Calculated properties

Compound  Symmetry  System  Functional  Result
wurtsalt N2ZnZr  -  -  HSE06 hybrid DFT  HSE06 hole complexity factor 1.4; hole mass mh along the lowest-mass direction with the HSE06 hybrid functional 0.51 m_e; mh* in the heaviest direction (HSE06) 1.71 m_e; smallest HSE06-calculated vertical energy distance from the hole band to the next band near the VB edge 0.03 eV; assured p-type complexity factor at the HSE06 level 1.4; assured hole density-of-states effective mass (HSE06) 0.84 m_e
ordered In0.25Ga0.75Sb  P-43m  W replacing In (WIn)  the study of a defect in HSE06 (with r2SCAN+rVV10's lattice and size correction)  donor level below the CBM (HSE06) 0.10 eV; HSE06 depth of the defect's deepest level from the nearer band edge 0.10 eV
Sb4Sc5Se  I4/m  -  r2SCAN+rVV10  volume 24 Å^3/atom
Be8Cd31IrTe40  P1  -  r2SCAN+rVV10  mass per unit volume 5.84 g/cm³; formation energy ΔEcp relative to the most competing phases 46 meV per atom; cohesive energy (E_coh) 2.71 eV atom⁻¹; density of states at the Fermi level 0.00 per eV per atom
BiO22Sr4TaV6  P1  -  r2SCAN meta-GGA  volume 14 Å^3/atom
CuLi2Sn(110) slab  Fm-3m  -  r2SCAN meta-GGA  surface energy σ 0.5 J m⁻²
Cu2Y3  Cmmm  -  r2SCAN meta-GGA  net spin moment 0.0 μB per atom
As2CsNi2  C2/m  -  r2SCAN meta-GGA  E_f -0.5 eV atom⁻¹